Compound & Space group & System & Functional & Remark & Bulk modulus [GPa] \\
\hline
rhombohedral W$_{2}$GaC & R-3m & - & SevenNet-0 (machine-learned potential) & doubtful: it relaxed to a cell whose proportions differ from the given one's by over 8% & 244 \\
CMn2 & P-3m1, No. 164 & - & HSE06 hybrid DFT & - & 122 \\
monoclinic RhCoNi$_{2}$Ag$_{2}$ & Cm & - & MACE-MPA-0 (machine-learned potential) & - & 141 \\
monoclinic Fe$_{2}$Co$_{7}$Pt$_{3}$ & Cm & - & EAM (force field) & - & 186 \\
orthorhombic HgCd$_{2}$Te$_{3}$ & Imm2 & - & SG4 & - & 41 \\
AlB2-type NbB$_{2}$ & - & - & HSE06 hybrid DFT & - & 310 \\
trigonal NaCaLaBr$_{6}$ & P3 & - & r2SCAN meta-GGA & - & 35 \\
rhombohedral Sc$_{4}$LiCu$_{2}$Zn & R-3m & - & r2SCAN meta-GGA & - & 74 \\
rhombohedral HgGaSbS & R3m & - & r2SCAN meta-GGA & - & 52 \\
tetragonal Ta$_{8}$Ru$_{3}$Cu & P4/mmm & - & MACE-MPA-0 (machine-learned potential) & - & 240 \\
rhombohedral Y$_{5}$Ti$_{3}$N$_{8}$ & R-3m & - & DFT (PBEsol) & - & 208 \\
PbBiPO6 & P312 & - & r2SCAN meta-GGA & - & 113 \\
MgHgCdS3 & P3m1 & - & DFT (PBEsol) & - & 60 \\
SrCuBi & P-6m2 & - & DFT (PBEsol) & - & 47 \\
HfZr2S6 & P-31m & on the lattice of HfTi2S6 & rev-vdW-DF2 & - & 64 \\
FeRh4CuGa2 & P4/mmm & - & PET-OMat-S (machine-learned potential) & - & 189 \\